Simulation summary

With ωB97M-V//ωB97X-D3(BJ), we obtain for gaseous CoCp(PMe3) (name: (cyclopentadienyl)(trimethylphosphine)cobalt) (remark: not checked against measurements) a vertical ionization energy of 5.99 eV and an adiabatic IE of 5.80 eV.
With r2SCAN+rVV10, we obtain for a polar Pca2_1 ZrO2(001) slab between the (110) faces of two molybdenum electrodes shorted together (8 cation planes thick, bcc Mo strained to fit the film, abrupt single-domain model, polarization counted from cubic fluorite, with 1/2 O added for each outermost cation at its top interface, polarized away from the top interface, at the interface that the polarization points away from) (remark: not checked against measurements) an interplanar distance from the film's interfacial cation layer to the nearest electrode plane of 3.02 Å, an interface-plane rumpling on the electrode side of 0.37 Å, a Bader charge summed over the near half of the electrode, per interface area of 6.58 e/nm², an average Bader charge per O atom in the film's outermost O layer of -1.23 e and a Δz_max of the film's O beyond its outermost cations of 1.80 Å.
Calculations on the gas-phase reaction Si(OCH3)3(CH2CH2CH3) + SiCl(OSiH3)3 → SiCl(OCH3)2(CH2CH2CH3) + Si(OCH3)(OSiH3)3 (second reactant: a molecular model of a chloride; surface modeled: silica) with r2SCAN-D4//ωB97X-D3(BJ) (remark: not checked against measurements) yield an enthalpy of reaction at 298 K of -16.8 kJ/mol.
With HSE06 hybrid DFT, we obtain for niobium substituting for antimony in stibnite (Sb2S3) (4c Wyckoff site, 5 S neighbors, mean distance 2.70 Å) a 300 K emission peak width (FWHM) for capture of a VBM hole by the +1 charge state of 0.34 eV.
Calculations on BN in P63mc, no. 186 (B4 structure, tensile axis ∥ [0001], uniaxial stress state) with DFT (PBEsol) (remark: not checked against measurements) yield a critical engineering strain εc at peak tensile stress of 10 %.
Calculations on the ligand transfer F* + Zn(CH3)2 → CH3* + ZnF(CH3), which hands CH3 to a top Si atom (originally bonded to 3 O and 1 F) on amorphous SiO2 film surface carrying 4.1 fluorine atoms per nm² (surface area of 1.45 nm² per cell) with r2SCAN+rVV10 (remark: this method missed its lab check on barriers; one patch of a glass that a learned potential made; the surface is metastable, as it has a lower form) yield an intrinsic barrier from the adsorbed state of 1.50 eV, a transition-state energy relative to the separated reactants of 1.09 eV, an activation energy of the reverse reaction, measured from the adsorbed products of 1.29 eV and an overall barrier including desorption (largest rise from any state to a later one) of 1.50 eV.
Calculations on a germanium–iron defect pair (Ge_Ga–Fe_Ga) in beta-Ga2O3 (lowest-energy configuration for each charge state) with HSE06 hybrid DFT (remark: the pair may not be bound; the supercell may bias an open shell's anisotropy; not checked against measurements) yield a strain derivative of the defect formation energy, dE_f/dε, for biaxial tension in the (001) plane, q = +2, EF at the VBM of 33 meV/% and a strain sensitivity of the charged-state formation energy at the VBM, q = +2, uniaxial tensile stress along [100], signed per unit tensile strain of 32 meV/%.
With r2SCAN meta-GGA, we obtain for a Zn atom (bonded to 4 O; 3.40 Å from the defect) at interstitial H (charge +1; as a hydroxyl; nearest metals Ga at 2.6 Å, In at 2.7 Å, In at 2.7 Å, Ga at 3.0 Å and Zn at 3.4 Å) in amorphous InGaZnO4 (remark: such values missed their lab check; a learned potential made the glass; includes a lasting rearrangement of the glass) a ⁶⁷Zn quadrupole coupling constant (C_Q) of 27.2 MHz and an EFG tensor asymmetry of 0.30.
With DD-PBE0 on HSE06 geometries, we obtain for Fe on Ga's site next to Sn on Ga's site in wurtzite GaN in P63mc (charge +1, spin 5/2, about Cs symmetry, nucleus: Ga with 4 N at 1.94 to 1.95 Å, 3.19 Å from the atom with the most spin, mean of 2 alike) (remark: the isotropic part lacks core polarization) a gallium-69 contact hyperfine constant of 6.54 MHz and a ⁶⁹Ga anisotropic hyperfine parameter b (A∥ = a + 2b) of 1.03 MHz.
Calculations on the insertion Ti(CH3)Cl3(g) + SiF2(g) → Ti(SiClF2)(CH3)Cl2(g) with ωB97X-D3(BJ) yield a ΔS‡(298 K, 1 bar) relative to separated reactants on the singlet surface of -165.5 J/(mol K) and a ΔZPE‡ (singlet, relative to separated reactants) of 3.7 kJ/mol.
With HSE06 hybrid DFT, we obtain for Si on Hf's site next to interstitial O in HfZrO4 in Pc (polar orthorhombic phase, Hf and Zr in alternate (001) planes, charge -1, spin 1/2, about C1 symmetry, nucleus: Zr with 8 O at 2.13 to 2.45 Å, 2.29 Å from the atom with the most spin) (remark: this charge is never the stable one; the isotropic part is numerically unsure by about 3 MHz; the isotropic part lacks core polarization) an a_iso(⁹¹Zr) of 10.4 MHz.
With LAK on r2SCAN geometries, we obtain for an O atom (bonded to 2 Ga and 1 Zn; 2.55 Å from the defect) at interstitial H (charge -1; as H on metal; nearest metals Zn at 1.7 Å, In at 1.8 Å, Ga at 2.8 Å, Ga at 2.9 Å and Ga at 3.4 Å) in amorphous In-Ga-Zn-O (In:Ga:Zn = 1:4:1) (remark: such values missed their lab check; a learned potential made the glass; usually not the lowest form at this charge) a ¹⁷O QCC (C_Q) of 3.94 MHz.
Calculations on an ordered substitutional alloy with Se occupying 1/16 of the Ru sites in Ru in P63/mmc, no. 194 (neutral Ru15Se cell of symmetry Pm, in tension along [0001], other stresses relaxed) with r2SCAN meta-GGA (remark: run without spin, though a magnetic state lies lower at the highest stress; the cell distorts with no load, and only one orientation of that was followed) yield a lateral strain in the [2-1-10] direction at 11.2% elongation of -2.1 % and a lateral strain in the [2-1-10] direction at 12.5% elongation of -2.3 %.
With rev-vdW-DF2, we obtain for AlCl3F on Al-terminated Al3Ta(110) with 8.6 F atoms per nm² preadsorbed (in-plane cell area 1.4 nm²) (remark: this method missed its lab check on clean surfaces; the surface itself rearranges; an adsorbed state may be short-lived) a reaction energy to form it from solid aluminum and gaseous HCl, HF and H2 of -6.56 eV.
Calculations on iron substituting for titanium in anatase (TiO2) (spin magnetic moments of 4 and 3 μB in charge states +2 and +1, respectively) with r2SCAN meta-GGA (remark: the same atoms are lower as another defect; the spin is unsure; the host itself traps this carrier about as well; this method missed its lab check) yield a (2+/+) thermodynamic transition level above the valence band edge of 0.10 eV and a (2+/+) thermodynamic transition level below the conduction band edge of 2.42 eV.
Calculations on a Zn atom (bonded to 4 O; 3.10 Å from the defect) at an O vacancy with one H 2.3 Å away (charge -1; as H on metal; the missing O was bonded to 2 Ga and 1 Zn; the metals nearest to the vacant site are Ga at 1.6 Å, Ga at 1.8 Å, Zn at 2.5 Å, Zn at 2.9 Å and Zn at 3.3 Å) in amorphous Ga-Zn oxide (Ga:Zn = 1:5) with LAK on r2SCAN geometries (remark: such values missed their lab check; a learned potential made the glass; metals trap two of the electrons, and in HSE06 such forms are almost never as stable as charge +1) yield a ⁶⁷Zn quadrupole coupling constant (C_Q) of -8.0 MHz.
Calculations on the gas-phase ligand exchange Rh(EtCp)(CO)2 + Al(CH3)3 → Rh(CH3)(CO)2 + Al(EtCp)(CH3)2 with ωB97X-D3(BJ) yield a ΔS of reaction at 1 bar and 298 K of 17.8 J/(mol K) and a reaction zero-point energy change ΔE_ZPE of -0.3 kJ/mol.
Calculations on an N atom (bonded to 3 C and Al) of intact adsorbed AlH3(NMe3) on bare Mo(110) (coverage 0.89 per nm²) with PBEsol ΔSCF on r2SCAN+rVV10 geometries (remark: not checked against measurements; at best metastable, as a reacted form is lower; the hole is probably overscreened in this small cell) yield a core-level N 1s binding-energy shift (relative to N bonded to 3 C and Al in gaseous AlH3(NMe3), after adding the adsorbate-free surface's work function) of 0.17 eV.
With r2SCAN ΔSCF on r2SCAN+rVV10 geometries, we obtain for a surface Zn atom (bonded to 3 O, and to Zn of the adsorbate; 1.4 Å below the adsorbate-free surface's top heavy atom) beside intact adsorbed ZnEt2 on hydroxyl-covered wurtzite-type ZnO(0001) bearing 5.6 bridge-bonded OH groups per square nanometer (at a coverage of 0.92/nm²) (remark: its lab check passed, but had no case like this; the slab has an unscreened polarization field; at best metastable, as a reacted form is lower; a bond of the surface opens) a final-state term of ΔEB(Zn 2p3/2) relative to the substrate peak of -0.12 eV.
With HSE06-D3(BJ)//r2SCAN+rVV10 with a ωB97M-V cluster correction, we obtain for the etch step (*Ge)2(*GeH)Ge(OH) + HCl(g) → (*Ge)2(*GeH)GeCl + H2O(g) (HCl replacing OH) on slab of Ge(100)-(2×1) with one OH and one H bonded to every dimer, OH lining one side of the row and H the other (reacting Ge with initial Ge–O 1.80 Å and Ge–Ge 2.44, 2.45, 2.52 Å, 1.80 Å bond cleaved, 1.28 nm² supercell) (remark: not checked against measurements; a proton is already shared or passed in the adsorbed state) an energy of adsorption before reaction (negative = favourable) of -0.69 eV.
With rev-vdW-DF2, we obtain for the band of the O-H stretch of hydrogen-bonded OH bonded to two Zr (one mode per cell) at the reacting site after the step O-H* + HfCl4 → O-HfCl3* + HCl on hydroxylated m-ZrO2(-111) surface at a bridging OH coverage of 4.5 nm⁻² (in-plane cell area of 1.3 nm²) (remark: the product may have lower forms) a mean length of the bonds involved in the stretch of 0.979 Å.
With HSE06-D3(BJ)//r2SCAN+rVV10, we obtain for the etch step (*Si)(*SiH)SiF2 + F2(g) → (*Si)SiF3 + *SiHF (F2 breaking the Si-Si chain bond; once the site has reacted with 1 HF) on hydrogen-terminated silicon (110) with one Si-H bond per top-layer atom (simulation cell of 1.25 nm²) (remark: its k-points omit Γ, so the gap may be too wide) a computed electronic gap of the starting thin slab model, counting surface states of 2.49 eV, an E_HOMO − E_vac of the slab before reaction of -5.75 eV and an energy of the lowest unoccupied state of the initial slab, referenced to vacuum of -3.26 eV.
Calculations on diffusion of the interstitial O along the coincidence interface of Al-terminated θ-CuAl2(001) with Ta-terminated WC-type TaN(0001) (3:15 heterointerface supercell, azimuthal angle 15°, misfit strain of 0.1% and -3.7% accommodated in TaN) with r2SCAN meta-GGA (remark: this method missed its lab check; an idealized interface) yield an Em along [010] of 1.98 eV, an Em along [-100] of 1.98 eV, a minimum migration barrier over directions, relative to the bulk value of 0.62 eV and a migration barrier in the easiest direction minus the bulk's, plus the segregation energy of -0.15 eV.
Calculations on TS1 for Si–N bond cleavage in SiH(OH)2–NHSiH3 (silicon nitride cluster model) by H2F3⁻ in water (3 further explicit waters, etchant at 1 mol/L, associative path; at this point: Si-F forms and H transfer) with B3LYP-D4/C-PCM yield a length of the Si–N bond to the leaving group of 1.893 Å, an absolute value of the imaginary frequency of 136 cm-1, a silicon–fluorine separation along the forming bond of 2.382 Å and a bond angle between the attacking and departing groups of 170 degrees.
With HSE06 hybrid DFT, we obtain for technetium substituting for silicon in beta-Si3N4 (charge -2, spin 1/2, about C1 symmetry, nucleus: Si with 4 N at 1.65 to 1.77 Å, 3.06 Å from the atom with the most spin) (remark: the isotropic part lacks core polarization) a ²⁹Si A-tensor principal component of least magnitude of -37.8 MHz, a ²⁹Si A-tensor principal component of second-largest magnitude of -39.2 MHz and a largest-magnitude principal value of the ²⁹Si hyperfine tensor of -43.5 MHz.
With r2SCAN meta-GGA, we obtain for an O atom (bonded to 1 In and 3 Zn; 3.00 Å from the defect) at an O vacancy holding one H (charge -1; as H on metal; the missing O was bonded to 2 In and 2 Zn; nearest metals Zn at 1.9 Å, In at 1.9 Å, Zn at 2.1 Å, In at 2.4 Å and Zn at 2.7 Å) in amorphous In-Zn-O with In:Zn = 1:3 (remark: not checked against measurements; a learned potential made the glass; it may ionize in a larger cell; metals trap two of the electrons, and in HSE06 such forms are almost never as stable as charge +1; without the cell's charged background, about 0.2 eV higher per unit of positive charge; with the core hole its sign may differ) an initial-state O 1s core-level binding energy shift relative to the O average in the defect-free film of -0.27 eV and a defect-induced initial-state shift in the O 1s binding energy of the same atom of -0.08 eV.
Calculations on Al(CH3)3* on Al/Sc-terminated Al3Sc(111) precovered with 4.3 N(CH3)2/nm² (in-plane cell area 1.16 nm²) with RPBE//rev-vdW-DF2 (remark: the same calculation in rev-vdW-DF2 missed its lab check on clean surfaces; the surface itself rearranges; it binds differently on the clean surface) yield a change in adsorption energy relative to the clean surface (positive = weaker binding) of 0.64 eV.
With r2SCAN+rVV10, we obtain for monolayer Ge2STe in the SnS structure, Ge and S on top, Ge and Te at the bottom (geometry optimization started from a polar phase) (remark: not checked against measurements; another form is lower than the polar one) a computed energy gap of 1.2 eV.
With rev-vdW-DF2, we obtain for solid Hf(C9H19O4Si2)2(OSiMe3)2 (C9H19O4Si2 has SMILES C[Si](C)(C)OC(=O)C=C([O-])O[Si](C)(C)C) (molecular crystal, space group C2/c, Z = 2 in the primitive cell, hypothetical structure based on the Zr analogue) (remark: this method missed its lab check on differences between like compounds; probably too high, as the crystal has no thermal expansion or disorder) a subl. entropy (298 K, 1 bar) of 337 J/(mol K).
With r2SCAN+rVV10//rev-vdW-DF2, we obtain for the reaction HCl* → Cl* + H* on Si-terminated CoSi2(111) precovered with 5.4 N per nm² (1.12 nm² cell) (remark: the same calculation in rev-vdW-DF2 missed its lab check on clean surfaces' barriers; the surface itself rearranges; the layer rearranges into a lower form than its reference; counts from the reactant's rearranged layer; may include a further rebuilding of the surface; the layer is metastable) a reverse barrier height, Eb,rev, from products at infinite separation on the surface of 1.40 eV.
Calculations on the gas-phase insertion Mo((CH3)3CN)2Cl2 + SiH2 → Mo((CH3)3CN)2(SiH2Cl)Cl with ωB97M-V//ωB97X-D3(BJ) (remark: this method missed its lab check on transition metals' reaction enthalpies) yield an enthalpy of reaction at 298 K of -228.1 kJ/mol, a molar Gibbs energy change on reaction at 100 °C and a pressure of 1 bar of -168.3 kJ/mol, a molar Gibbs energy change on reaction at 200 °C and a pressure of 1 bar of -151.6 kJ/mol, a molar Gibbs energy change on reaction at 300 °C and a pressure of 1 bar of -134.9 kJ/mol and a molar Gibbs energy change on reaction at 400 °C and a pressure of 1 bar of -118.3 kJ/mol.
Calculations on TS2 for the aqueous H2O2 oxidation of the In-P bond in the InCl2(H2O)-PH2 cluster model of InP (3 further explicit waters, etchant at 1 mol/L, multistep oxidation; at this point: In-O forms and H transfer) with ωB97M-V/SMD//B3LYP-D4 yield a Wiberg bond order (WBO) of the forming indium–oxygen bond of 0.18.